Zr2Ir3Cd2 in R-3m, rhombohedral, -2.4% strain applied along the [1-100] axis by r2SCAN -> mean atomic volume 18.7 A^3/atom
Rb2PdF5 in P4/mmm, at 7.5 GPa by PET-MAD-S 1.6 (machine-learned potential) -> mean atomic volume 15.6 A^3/atom
SrHgF4 in P4/nmm, tetragonal, superlattice, 2/2 stacking by PBEsol -> mean atomic volume 15.1 A^3/atom
Ti3Mo2Co in P4/mmm, tetragonal by PBEsol -> mean atomic volume 14.4 A^3/atom
RbICl2 in P6_3/mmc, hexagonal by GAM -> mean atomic volume 46.5 A^3/atom
Na2Cu2ZrSe4 in C2/m, monoclinic by PBEsol -> mean atomic volume 20.3 A^3/atom
Al5As2P3 in R3m, rhombohedral, -1.5% equibiaxial strain in (0001) by PET-MAD-S 1.6+D3(BJ) (machine-learned potential) -> mean atomic volume 20.7 A^3/atom
CH4 in I-43m, at 1 GPa by vdW-DF3-opt2 (remark: doubtful: the pseudopotential, basis or grid may have caused an error) -> mean atomic volume 7.9 A^3/atom